First-principles data

Task: estimate the r²SCAN on HSE06 geometries result for Sc on Si's site in α-quartz SiO2 (P3221) (charge +1, spin 1, about C1 symmetry, nucleus: O with 2 Si at 1.62 Å, 5.2 Å from the atom with the most spin) (remark: a lower, rearranged state exists; in a test radical the isotropic part was over 25% off the all-electron value).
Answer: isotropic hyperfine parameter a for ¹⁷O -4.92 MHz and electron–nuclear dipolar coupling constant T for ¹⁷O (A∥ = A_iso + 2T) -10.4 MHz

Q: What does scalar-relativistic r²SCAN give for an isolated neutral Zr–Pd atom pair (lowest electronic state found, spin-unrestricted)?
A: The ⟨S²⟩ value at R = 0.3 Å is 2.01, the ⟨S²⟩ value at R = 0.35 Å is 2.01, the ⟨S²⟩ value at R = 0.4 Å is 0.76, the ⟨S²⟩ value at R = 0.45 Å is 1.00, the ⟨S²⟩ value at R = 0.5 Å is 6.01 and the ⟨S²⟩ value at R = 0.6 Å is 6.01.

Q: What does PBEsol (partly with r²SCAN force constants) + T-matrix and Boltzmann transport give for magnesium at an interstitial site in GaInZnO₄ (No. 160) (ordered model, charge +2, no free-carrier scattering, 1e20 defects/cm³) (remark: the same calculation in r2SCAN missed its lab check on dopants that give free carriers; the defect's scattering is probably a little low; the real, disordered material conducts heat much less well)?
A: The phonon thermal conductivity normal to the c-axis at room temperature is 19.6 W/(m·K) and the lattice thermal conductivity along the c axis at room temperature is 16.2 W/(m·K).

Q: What does r²SCAN ΔSCF on r²SCAN+rVV10 geometries give for a surface O atom (bonded to O and 3 Hf; 2.2 Å below the adsorbate-free surface's top heavy atom) beside reacted F2 (split into 2 × F (on Hf)) on clean monoclinic HfO₂(1̄11) slab (coverage 0.76 per nm²) (remark: its lab check passed, but had no case like this; other products may be lower)?
A: The ΔBE_initial(O 1s) vs. substrate peak is 2.19 eV.